monoclinic CoGe, absolute temperature 600 K by r2SCAN meta-GGA → cubic forces at classical thermal displacements percent of harmonic 25, four phonon percent of heat carrying phonons scattering 9, tunnelling percent of conductivity 18
Au2NiF8 (P2_1/c), absolute temperature 300 K by r2SCAN+U → cubic forces at classical thermal displacements percent of harmonic 17, four phonon percent of heat carrying phonons scattering 16, tunnelling percent of conductivity 15
Ga4MnZnS8 (C2), absolute temperature 300 K by r2SCAN meta-GGA → cubic forces at classical thermal displacements percent of harmonic 18, four phonon percent of heat carrying phonons scattering 9, tunnelling percent of conductivity 1
FeKCl3 (Pnma), absolute temperature 300 K by r2SCAN+U → cubic forces at classical thermal displacements percent of harmonic 25, four phonon percent of heat carrying phonons scattering 11, tunnelling percent of conductivity 23
LaYO2(CN2) (P3m1), at 300 K by r2SCAN meta-GGA → cubic forces at classical thermal displacements percent of harmonic 16, four phonon percent of heat carrying phonons scattering 20, tunnelling percent of conductivity 8
Mn3Sr2O8 (C2/m), absolute temperature 600 K by r2SCAN+U → cubic forces at classical thermal displacements percent of harmonic 20, four phonon percent of heat carrying phonons scattering 5, tunnelling percent of conductivity 8
ZnBa2S3 (Pnma), absolute temperature 600 K by r2SCAN+rVV10 → cubic forces at classical thermal displacements percent of harmonic 28, four phonon percent of heat carrying phonons scattering 9, tunnelling percent of conductivity 19
Mn2MgO4 (Imma), absolute temperature 600 K by r2SCAN+U → cubic forces at classical thermal displacements percent of harmonic 22, four phonon percent of heat carrying phonons scattering 7, tunnelling percent of conductivity 8
Ag4MnGe2S7 (Cc), at 300 K by r2SCAN meta-GGA → cubic forces at classical thermal displacements percent of harmonic 23, four phonon percent of heat carrying phonons scattering 31, tunnelling percent of conductivity 50
Li3YB2O6 (P2_1/c), absolute temperature 600 K by r2SCAN meta-GGA → cubic forces at classical thermal displacements percent of harmonic 20, four phonon percent of heat carrying phonons scattering 15, tunnelling percent of conductivity 40
spinel Ga2ZnO4 (Fd-3m), absolute temperature 300 K by r2SCAN meta-GGA → cubic forces at classical thermal displacements percent of harmonic 14, four phonon percent of heat carrying phonons scattering 4, tunnelling percent of conductivity 3
Mo2AgLaO8 (I-4), absolute temperature 300 K by r2SCAN meta-GGA → cubic forces at classical thermal displacements percent of harmonic 15, four phonon percent of heat carrying phonons scattering 14, tunnelling percent of conductivity 21
MnCaBaTe3 (Pnma), absolute temperature 300 K by r2SCAN+rVV10 → cubic forces at classical thermal displacements percent of harmonic 22, four phonon percent of heat carrying phonons scattering 10, tunnelling percent of conductivity 18
CrAlMgS4 (Imma), absolute temperature 300 K by r2SCAN meta-GGA → cubic forces at classical thermal displacements percent of harmonic 17, four phonon percent of heat carrying phonons scattering 4, tunnelling percent of conductivity 2
CrBiGeO6 (P4_2nm), absolute temperature 300 K by r2SCAN+U → cubic forces at classical thermal displacements percent of harmonic 13, four phonon percent of heat carrying phonons scattering 3, tunnelling percent of conductivity 2
Se2S (P2_1), absolute temperature 300 K by r2SCAN+rVV10 → cubic forces at classical thermal displacements percent of harmonic 19, four phonon percent of heat carrying phonons scattering 19, tunnelling percent of conductivity 4